Simulation summary

Q: What does HSE06+D3 give for Li2SrSiTe4 (I-42m)?
A: The net magnetic moment μ is 0.0 μB per atom.

Q: What does r²SCAN give for In4AsSe3 (Pm-3m)?
A: The net magnetic moment μ is 0.0 μB per atom.

Task: estimate the r2SCANh result for Ba15SrBi8Al8O48 (F-43m, no. 216).
Answer: net magnetic moment μ 0.0 μB per atom

Q: What does r2SCAN+rVV10 give for Sr2HfTiO6 (I4/m, no. 87)?
A: The net magnetic moment μ is 0.0 μB per atom.

Task: estimate the r2SCAN+rVV10 result for Ge3TeSe2 (C2/m).
Answer: net magnetic moment μ 0.0 μB per atom

Task: estimate the r2SCAN+U result for Sr2Cu2O5 (Pnma, no. 62).
Answer: net magnetic moment μ 0.0 μB per atom

Task: estimate the HSE result for magnesium oxide (Fm-3m, no. 225).
Answer: net magnetic moment μ 0.0 μB per atom

Task: estimate the r2SCAN+rVV10 result for Ag3Cd3Ga4Te10 (R32, no. 155).
Answer: net magnetic moment μ 0.0 μB per atom